Crystal & Case & Functional & Remark & A$_{iso}$(⁶⁹Ga) [MHz] & Dipolar hyperfine coupling T(⁶⁹Ga) (A∥ = A$_{iso}$ + 2T) [MHz] \\
\hline
hexagonal GaN & Fe$_\text{Ga}$-B$_\text{Ga}$, charge -1, spin 2, about C1 symmetry, nucleus: Ga with 4 N at 1.91 to 1.97 Å, 3.23 Å from the atom with the most spin, mean of 2 alike & HSE06 & the isotropic part lacks core polarization & 7.56 & 0.66 \\